DFT results

SnBi4S7 (Cm), -3% uniaxial strain along [100] | HSE | V/N: 26.2 Å³ per atom